Computed values

Within DFT-PBEsol, a neutral O interstitial in PbZr3O4F6 (Fm-3m) (28-atom cell) (remark: doubtful: the moment doesn't fit the electron count, so bands are partly filled on this k-mesh) is found to have a net spin magnetization integrated over the cell of 1.807 μ_B and a maximum local spin moment of 1.211 μ_B.
Within DFT-PBE, a N-for-O substitution (NO) (site 2 of 3) in B-Ta2O5 (dopant: N, 5%) is found to have a net spin magnetization integrated over the cell of 1 μ_B and a maximum local spin moment of 0.526 μ_B.
A Ta-for-Os substitution (TaOs) in pyrite-type OsS2 (Pa-3, #205) (dopant: Ta, 12.5%) was studied in PBE+rVV10L (remark: doubtful: the moment doesn't fit the electron count, so bands are partly filled on this k-mesh), where its net spin magnetization integrated over the cell equals 1.106 μ_B and its maximum local spin moment equals 0.476 μ_B.
Within DFT (r2SCAN), a neutral Sr monovacancy (VSr) in SrCa2F6 (I4/mmm, #139) (cell size N_atoms = 36) is found to have a net spin magnetization integrated over the cell of 2 μ_B and a maximum local spin moment of 0.206 μ_B.
Cu substituting for Mg in Mg3NH3 (Pm-3m) (1 in 12) was studied in DFT-PBE, where its net spin magnetization integrated over the cell equals 1 μ_B and its maximum local spin moment equals 0.502 μ_B.
Within DFT-PBE, a neutral Ga monovacancy (VGa) in ordered Ga0.5Al0.5As0.5Sb0.5 (R3m, #160) (cell size N_atoms = 28) (remark: doubtful) is found to have a net spin magnetization integrated over the cell of 0.251 μ_B and a maximum local spin moment of 0.040 μ_B.
Within DFT (LDA), neutral antisite In on the P sublattice (InP) (next to 4 In) in ordered In0.5Al0.5P0.5As0.5 (P3m1, #156) (cell size N_atoms = 36) (remark: doubtful: the moment doesn't fit the electron count, so bands are partly filled on this k-mesh) is found to have a net spin magnetization integrated over the cell of 0.667 μ_B and a maximum local spin moment of 0.167 μ_B.
Within DFT-PBE, a Ge-for-Cr substitution (GeCr) in MnCr2O4 (F-43m, #216) (1 out of 8) (remark: doubtful: the moment doesn't fit the electron count, so bands are partly filled on this k-mesh) is found to have a net spin magnetization integrated over the cell of 20.13 μ_B and a maximum local spin moment of 4.421 μ_B.
A neutral S-on-Tl antisite in Tl2As2SnS6 (P-3) (33-atom cell) was studied in DFT-PBE, where its net spin magnetization integrated over the cell equals 0.999 μ_B and its maximum local spin moment equals 0.273 μ_B.
A neutral N monovacancy (VN) (next to 3 Al and 1 Ga) in ordered Ga0.5Al0.5N (P3m1, #156) (cell size N_atoms = 36) was studied in DFT-PBE, where its net spin magnetization integrated over the cell equals 1 μ_B and its maximum local spin moment equals 0.064 μ_B.
Within DFT-PBE, a Ge-for-P substitution (GeP) in AlP (I-4m2, #119) (-0.8% (001) epitaxial strain, dopant fraction 1/27) (remark: doubtful: the moment doesn't fit the electron count, so bands are partly filled on this k-mesh) is found to have a net spin magnetization integrated over the cell of 0.500 μ_B and a maximum local spin moment of 0.052 μ_B.
Within DFT-PBE, a N-for-O substitution (NO) (site 4 of 8) in ordered AlTa0.5Nb0.5O4 (P1, #1) (1 out of 24) is found to have a net spin magnetization integrated over the cell of 1 μ_B.
A neutral interstitial F atom (F_i) in Li2Se (Immm, #71) (biaxial ε_∥ = +0.5% on (110), 24 atoms/cell) was studied in DFT-PBE, where its net spin magnetization integrated over the cell equals 1 μ_B and its maximum local spin moment equals 0.389 μ_B.
An Au-for-Zn substitution (AuZn) in AlGaZnO4 (Imma, #74) (1 out of 4) was studied in r2SCAN+rVV10, where its net spin magnetization integrated over the cell equals 1 μ_B and its maximum local spin moment equals 0.406 μ_B.
Within DFT-PBEsol, a Cd-for-Al substitution (CdAl) in AlN (Cmc2_1, #36) (12.5% Cd-doped, under +3% (10-10) epitaxial strain) is found to have a net spin magnetization integrated over the cell of 1 μ_B and a maximum local spin moment of 0.188 μ_B.
A Pb-for-Ga substitution (PbGa) (site 1 of 2) in Ga2AlN3 (P6_3mc, #186) (1 out of 12) was studied in PBE+D3(BJ), where its net spin magnetization integrated over the cell equals 0.960 μ_B and its maximum local spin moment equals 0.252 μ_B.